Calculated properties

With HSE, we obtain for NaMo₃S₆ (#182) a calculated E_g of 0.00 eV.

Calculations on YBiPo2Se (R3m) with optB86b-vdW yield a calculated E_g of 0.75 eV.

With r2SCAN+U, we obtain for A-site-ordered spinel LiFeCr₄O₈ a calculated E_g of 1.65 eV.

With r²SCAN, we obtain for GdCuAl₂ (#166) a calculated E_g of 0.00 eV.